DFT (PBEsol) run on monoclinic SnSc3O [C2/m], titanium-on-tin substitution, sublattice concentration 1/6 finished: substitution energy E_sub = 1.47 eV
DFT (LDA) run on trigonal PtTiS3Te [P3m1], arsenic-on-sulfur substitution (site 3 of 3), 8.33% As doping finished: electronic density of states near the Fermi level (within about 0.4 eV) = 0.496 states/eV per atom
MS0 run on monoclinic BeGePAs [Cc], antimony-on-phosphorus substitution, sublattice concentration 1/8 (remark: doubtful: it includes the strain energy of another functional's geometry) finished: substitution energy E_sub = 1.25 eV
HSE12s run on monoclinic MgCaF4 [C2/c], neutral copper interstitial defect, periodic cell with 24 atoms finished: calculated energy of the lowest unoccupied state relative to the highest occupied state = 1.156 eV, total spin moment m_s of the cell = 1 μB, maximum site-projected spin moment = 0.150 μB
DFT (PBEsol) run on hexagonal TaAs(10-10) surface [P63/mmc], 17.3 Å thick finished: electronic density of states near the Fermi level (within about 0.2 eV) = 0.529 states/eV per atom
PET-MAD-S 1.6 (machine-learned potential) run on orthorhombic BiIn2Pd8 [Cmmm], tin-on-indium substitution, sublattice concentration 1/6 finished: substitution energy E_sub = -0.02 eV
DFT (PBEsol) run on trigonal Cu4PtCo(11-20) surface [P-3m1], 7.8 Å thick finished: net magnetization = 0.27 μB/atom
HISS run on BaSr3Pd [Pm-3m] finished: Poisson's ratio (Voigt–Reuss–Hill average) = 0.258
rVV10 run on scheelite-type WBaO4, hafnium-on-tungsten substitution, sublattice concentration 1/8 finished: total spin moment m_s of the cell = 2.006 μB, maximum site-projected spin moment = 0.340 μB
hybrid DFT (HSE06) run on orthorhombic ZnBaO2(100) surface [Pnma], 9.0 Å thick finished: calculated band gap = 2.33 eV
hybrid DFT (HSE06) run on Sn2GeSi9 [P1], neutral Sn interstitial, 24-atom cell, from the pure elements (remark: doubtful: it includes the strain energy of another functional's geometry) finished: defect formation enthalpy ΔH_f = 4.26 eV
TASK run on orthorhombic TiHf2N(010) surface [Immm], 10.2 Å thick finished: electronic density of states near the Fermi level (within about 0.2 eV) = 0.529 states/eV per atom